hydroxylated α-cristobalite SiO2(101) (4.9 OH/nm², single silanols), etch step (*O)3SiF + NH3(g) → (*O)2SiF(NH2) + *OH (NH3 breaking the Si-O back bond), 1.63 nm² surface cell; r2SCAN+rVV10 (remark: not checked against measurements); reactant adsorption energy (negative if bound): -0.81 eV; E_rxn (product minus isolated reactants): 0.25 eV; reaction energy at the most favourable site found (product relative to separated reactants): 0.16 eV
RhF2* + H* -> RhF* + HF* on Rh (111); harmonic transition-state theory on r2SCAN+rVV10//rev-vdW-DF2 (remark: the same calculation in rev-vdW-DF2 missed its lab check on barriers; the saddle is only one stage's, and another may be higher; DFT didn't follow the whole path; the slab's lower magnetic state isn't used); log10 of the forward rate coefficient in s⁻¹ per surface site at 200 °C, for unit coverages of the reactants: 2.7; log10 of the forward rate coefficient in s⁻¹ per surface site at 300 °C, for unit coverages of the reactants: 4.6; log10 of the forward rate coefficient in s⁻¹ per surface site at 400 °C, for unit coverages of the reactants: 6.0; log10 k_b (s⁻¹ per site, unit coverages) at 300 °C: 9.3
gaseous AlPhCl, name: chloro(phenyl)aluminium; ωB97M-V//ωB97X-D3(BJ); Al 3s AO contribution to the ionized MO (vertical ionization): 35 %; Al 3p AO contribution to the ionized MO (vertical ionization): 32 %; C 2p AO contribution to the ionized MO (vertical ionization): 12 %; Cl 3p AO contribution to the ionized MO (vertical ionization): 9 %; fraction of the vertically ionized orbital outside the occupied free-atom shells: 7 %; RMS radius of the vertically ionized orbital: 1.9 Å
reaction 3 Rh(Me-amd)(CO)2(g) + 2 Si2H6(g) → Rh3Si4(s) + 3/2 CH3CHNCH3(g) + 3/2 CH3NCCH2(g) + 3 HCN(g) + 6 CO(g) + 9 H2(g), Me-amd: N,N'-dimethylacetamidinate; r2SCAN+rVV10//rev-vdW-DF2 (remark: this method missed its lab check, putting depositions too far uphill); reaction energy without zero-point or thermal corrections: 6.31 eV; Gibbs free energy of reaction at 200 °C and 1 bar partial pressure of each gas: -5.17 eV; Gibbs free energy of reaction at 300 °C and 1 bar partial pressure of each gas: -7.22 eV; Gibbs free energy of reaction at 400 °C and 1 bar partial pressure of each gas: -9.28 eV
the reaction dmbd* → CH3C(CH)C(CH2)CH3* + H* on Ru(10-11), dmbd: 2,3-dimethylbutadiene; harmonic transition-state theory on rev-vdW-DF2 (remark: this method missed its lab check on barriers); log10 of the forward rate coefficient in s⁻¹ at 200 °C: 11.8; log10 of the forward rate coefficient in s⁻¹ at 300 °C: 12.0; log10 of the forward rate coefficient in s⁻¹ at 400 °C: 12.3; log10 k_b (s⁻¹ per site, unit coverages) at 300 °C: 6.5; log10 of the reaction probability per incident gas molecule at 300 °C: 0.0
H interstitial impurity inside a free-standing octahedral (1T) ZrS2 monolayer; r2SCAN+rVV10 with spin–orbit coupling (remark: the same atoms are lower as another defect; such values missed their lab check); (+/-) thermodynamic transition level above the valence band edge: 0.97 eV; (+/-) thermodynamic transition level below the conduction band edge: 0.52 eV; (+1/-1) charge transition level relative to the vacuum level: -5.78 eV
Ir(cyclo[CCHCHCHCH])(C2H4)2 adsorbed on Si-terminated IrSi(011) (axes b < a < c); rev-vdW-DF2; Bader net charge Q_ads: -1.84 e; ΔΦ upon adsorption (1 adsorbate per 1.57 nm²): -0.44 eV; highest harmonic vibrational frequency of the adsorbate: 3113 cm-1
Si-N hydrolysis in Si(NHSiH3)2(OH)-NHSiH3 (SiN cluster model, aqueous, F⁻-assisted), with 3 extra explicit water molecules and 1 M etchant, via an associative route; r2SCAN-D4/SMD//B3LYP-D4 (remark: this method missed its lab check; the change with temperature is unreliable; ωB97M-V's Si-N barriers are far below those from measured etch rates); log₁₀(k_TST/s⁻¹) per bond (80 °C, [etchant] = 1 M): -1.6
clean GaN(10-10) surface with an adsorbed Ir_6 cluster, lowest-energy geometry found, no chemical reaction with the support; r2SCAN+rVV10 (remark: this method missed its lab check; a larger cell may hold a lower, longer shape; rests on an intact structure that is metastable against reacting with the surface; the flat form isn't level); binding energy per atom relative to isolated adatoms (positive = bound): 1.82 eV; detachment energy of one atom to an isolated adatom: 2.89 eV; ΔE per atom relative to bulk metal: 1.98 eV; average energy per atom needed to remove all atoms of the cluster from the surface to vacuum as free atoms: 5.60 eV; energy cost of dividing into two surface-bound clusters with 4 and 2 atoms: 2.94 eV; energy cost of dividing into two surface-bound clusters with 3 and 3 atoms: 2.66 eV
surface obtained by adsorbing 1.5 HF per nm² on the bare (111) face of bixbyite-structured Y2O3, 1.94 nm² surface cell; r2SCAN+rVV10 (remark: from a provisional projection); pre-modification mean ICOHP of the back bonds to Y that survive, at surface O that becomes bonded to 1 added H: -4.43 eV; mean ICOHP of the intact O–Y back bonds after modification, for surface O bonded to 1 added H: -2.54 eV
single hydrogen atom at an oxygen vacancy site in amorphous In-Ga-Zn oxide, cation ratio In:Ga:Zn = 1:3:2, one H–Zn bond (1.58 Å) and one H–Ga bond (1.98 Å), first O neighbour of H at 2.44 Å, defect in the -1 charge state; r²SCAN (remark: a learned potential made the glass; this method's wavenumbers just missed their lab check); highest harmonic vibrational frequency of H: 1692 cm-1; H Bader charge: -0.44 e
P21/c ZrO2 co-doped with 3.12% La on the cation sublattice and 1.56% F on the anion sublattice, fully relaxed Zr31LaO63F supercell, one special quasi-random structure; r2SCAN+rVV10; average Born effective charge of La: 4.41 e; average Born effective charge of Zr: 5.29 e; average Born effective charge of O: -2.65 e; average Born effective charge of F: -1.58 e